Calculated properties

Crystal & Symmetry & Case & Method & Result & experiment \\
\hline
PtCu3 & Pm-3m & at 3 GPa & PBEsol & lattice constant a 3.650 Å; theoretical density 13.18 g/cm^3; average nearest-neighbour interatomic distance 2.581 Å; shortest Pt–X distance (X in the first shell) 2.581 Å; largest Pt–ligand distance in the first coordination shell 2.581 Å; volumetric change -1.435 % & PtCu3 (cP4, Pm-3m) at ambient pressure: a = 3.68 Å \\
zinc-blende BP & - & uniaxial [111] strain of -1.2% & PET-OMat-S (machine-learned potential) & E(ε) − E(0) 2.099 meV/atom; applied uniaxial stress (σ > 0 for tension) -4.671 GPa & - \\